Calculated properties

[r2SCAN+rVV10] a regular Si-O bond near the interface of SiO2 on 4H-SiC(11-20), 0.2 Å into the 4H-SiC from interface 1, total charge 0, reaction: Si-O + H2O → Si-OH + H-O (remark: one path at one site in one model; may include a change elsewhere in the stack; not checked against measurements): activation energy of the forward reaction = 3.47 eV
[RPBE] near-interfacial oxygen vacancy in the HfSiO4/Si(001) system, 7.1 Å into the amorphous HfSiO4 from interface 1, the upper (001) face of Si against HfSiO4, total charge 0, reaction: the O vacancy + H2 → 2 H on its cations (remark: one path at one site in one model; not checked against measurements): activation energy of the forward reaction = 0.79 eV, reverse energy barrier = 0.90 eV, reaction energy ΔEr (EFS − EIS) = -0.12 eV
[HISS] a Ge dangling bond (backed by two Si and one Ge) near the interface of SiO2 on relaxed Si0.5Ge0.5(001), 0.9 Å into the Si0.5Ge0.5 from interface 1, total charge -1, reaction: Ge-H + H in a bond of the channel → bare Ge + H2 (remark: one path at one site in one model; the bonds that change differ from those named; the same calculation in HSE06 missed its lab check): activation energy of the forward reaction = 0.58 eV, reverse energy barrier = 0.42 eV, reaction energy ΔEr (EFS − EIS) = 0.16 eV
[HSE] As_2O≡Ga• defect near the interface of Al2O3 on cation-ended In0.5Ga0.5As(001), 0.5 Å into the In0.5Ga0.5As from interface 2, the lower cation-terminated (001) face of In0.5Ga0.5As against Al2O3, total charge 0, reaction: among the atoms of Ga-H + H′2, a step that breaks In-H and H-H and forms Ga-H, In-O and H-H (remark: one path at one site in one model; a more direct path may be much lower; the reactants have a lower arrangement; not checked against measurements): activation energy of the forward reaction = 0.24 eV
[r²SCAN] SiO2/Si0.75Ge0.25(001) interface with the Si0.75Ge0.25 strained to Si, Si dangling bond (backed by two Si and one Ge, a model of the Pb1 centre) near the interface, 1.0 Å into the Si0.75Ge0.25 from interface 1, total charge -1, reaction: Si-H → H in one of that atom's back bonds (remark: one path at one site in one model; a carrier stays in the bands, so the reacting atoms have another charge; the same calculation in HSE06 missed its lab check): activation energy of the forward reaction = 1.93 eV, reverse energy barrier = 0.05 eV, reaction energy ΔEr (EFS − EIS) = 1.88 eV
[HSE] near-interface O vacancy in interface model 3 of SiO2 on Si(001), 0.1 Å into the amorphous SiO2 from interface 1, total charge 0, reaction: Si-Si + NH3 → Si-NH2 + H-Si (remark: one path at one site in one model; the bonds that change differ from those named; may include a change elsewhere in the stack; not checked against measurements): activation energy of the forward reaction = 1.68 eV, reverse energy barrier = 2.02 eV, reaction energy ΔEr (EFS − EIS) = -0.34 eV
[r²SCAN] Ge dangling bond bonded to two Si atoms and one Ge atom near the interface between SiO2 and fully relaxed Si0.25Ge0.75(001), 0.9 Å into the Si0.25Ge0.75 from interface 1, total charge -1, reaction: Ge-H + H in a bond of the channel → bare Ge + H2 (remark: one path at one site in one model; the bonds that change differ from those named; the same calculation in HSE06 missed its lab check): activation energy of the forward reaction = 0.40 eV, reverse energy barrier = 0.81 eV, reaction energy ΔEr (EFS − EIS) = -0.40 eV